laitakarite (Bi4Se3) (space group R-3m), Fe substituting for Bi (3-fold site), 6.25% Fe by r2SCAN+rVV10 → lattice parameter along the a axis 4.219 Å, c-axis length 40.50 Å, mean distance between the dopant and its 3 nearest neighbours 2.872 Å, atomic volume change ΔΩ/Ω_0 -2.801 %
Br2 Cl4 K2 Mn1 (space group I4/mmm, tetragonal) by GGA-PBEsol → magnetic moment 0.33 Bohr magnetons per atom